ZnSiPSb (Cc, monoclinic) was studied in MACE-MPA-0 (machine-learned potential), where its formation energy equals -0.12 eV per atom. Within vdW-DF-cx, BiSc$_2$Sb (P3m1, trigonal) (4:4 superlattice) (remark: doubtful: it includes the strain energy of another functional's geometry) is found to have a formation energy of -0.87 eV per atom. Pt$_4$RhCo (Cmmm, orthorhombic) (1:1 superlattice) was studied in DFT-PBEsol, where its formation energy equals -0.05 eV per atom. TlPbSeBr (R3m, rhombohedral) was studied in r²SCAN+rVV10, where its formation energy equals -0.84 eV per atom.